According to r2SCAN+rVV10, the reaction Mg* + 2 Cl* + 2 PF3(g) → Mg vacancy + MgCl2(PF3)2(g) at a top Mg atom (originally bonded to 5 Cl) on (10-14) surface of MgCl2 (A = 1.56 nm² per surface cell) (remark: not checked against measurements) has an energy of the overall reaction per atom removed of 2.62 eV.

According to RPBE//r2SCAN+rVV10, the etch reaction LaCl3(s) + 2 CH3COOH(g) → LaCl(CH3COO)2(g) + 2 HCl(g) of LaCl3 (bulk) [P63/m] (remark: only r2SCAN+rVV10 has a lab check's verdict) has an energy of the overall reaction per atom removed of 1.29 eV.

At the ωB97M-V//r2SCAN+rVV10 level, the etch reaction ScF3(s) + 3 Htfac(g) → Sc(tfac)3(g) + 3 HF(g) (tfac = trifluoroacetylacetonate) of ScF3 (bulk) [Pm-3m] (remark: only r2SCAN+rVV10 has a lab check's verdict) shows an energy of the overall reaction per atom removed of 2.11 eV.

At the HSE06-D3(BJ)//r2SCAN+rVV10 level, the reaction Hf* + 4 F* + 3 SiH4(g) → HfH3F(g) + 3 SiH3F(g) at the added Hf atom (originally bonded to 6 F) on HfF4(100) with one added HfF4 unit (A = 1.52 nm² per surface cell) (remark: r2SCAN+rVV10 missed its lab check on which materials etch) shows an energy of the overall reaction per atom removed of 5.08 eV.